Simulation summary

Formula & Space group & Theory & Cell volume per atom [Å³ per atom] \\
\hline
Hf3C2N & I4/mmm & HSE & 12.2 \\